DFT results

With r2SCAN meta-GGA, we obtain for Mg2Pb2Se3Te (space group P3m1) an electron effective mass of 0.65 m_e.
With GLLB-SC, we obtain for GaAl2N3 (space group Cm) (-1.2% uniaxial strain along [100]) an electron effective mass of 0.28 m_e.
Calculations on CuPt-ordered In0.5Ga0.5P ((0001) in-plane biaxial strain of -1.5%) with PBE+D3(BJ) yield an electron effective mass of 0.08 m_e. When In0.5Ga0.5P (partially ordered, R3m) is measured, the electron mass is 0.08 m_e (film, from linear shift of interface free-electron to acceptor line in GaAs/In0.5Ga0.5P heterostructure, magneto-photoluminescence).
Calculations on AlGeKO4 (space group P31c) (constrained to the KAlSiO4 lattice) with DFT (PBEsol) yield an electron effective mass of 0.46 m_e.
With DFT (PBE), we obtain for In2LiNaSe4 (space group I-4) an electron effective mass of 0.21 m_e.
Calculations on HfS8Sn3 (space group C2/m) ((100) in-plane biaxial strain of +1.5%) with r²SCAN+D3(BJ) yield an electron effective mass of 0.49 m_e.
Calculations on C2HfSi (space group R3m) with BLYP yield an electron effective mass of 0.63 m_e.
Calculations on O3Rb2Sn2 (space group R-3m) ((0001) in-plane biaxial strain of +1%) with DFT (PBE) (remark: doubtful: the differences between the cells may be largely numerical noise or rounding) yield an electron effective mass of 0.34 m_e.
Calculations on BiLi2NbO6 (space group R-3) (biaxially strained by +1% in the (0001) plane, cell otherwise fixed) with DFT (PBE) yield an electron effective mass of 0.75 m_e.
Calculations on ordered Sn0.5Ge0.5N (space group Ima2) with PW91 yield an electron effective mass of 0.27 m_e.
With r2SCAN meta-GGA, we obtain for K2NbO6Ta (space group R3m) (under 4 GPa) an electron effective mass of 0.49 m_e.
Calculations on yttrium niobate (YNbO4) (space group P2_1/c) ((100) in-plane biaxial strain of -1.5%) with DFT (PBEsol) (remark: doubtful) yield an electron effective mass of 0.65 m_e.